First-principles data

According to WC, TiTa2N3 in I4/mmm (remark: doubtful: it includes the strain energy of another functional's geometry) has a formation energy of -1.34 eV/atom.
At the DFT (PBEsol) level, cubic LaScIr4 in F-43m, cubic shows a formation energy of -0.65 eV/atom.
At the DFT (PBEsol) level, a nanosheet of Ti2W2MoS10 shows a formation energy of -1.00 eV/atom.
When CaI2 (P-3m1) is measured, the formation enthalpy is -128.49 kcal/mol (298 K). At the r2SCAN meta-GGA level, CaI2 in Pnnm (remark: doubtful: it includes the strain energy of another functional's geometry) shows a formation energy of -1.98 eV/atom.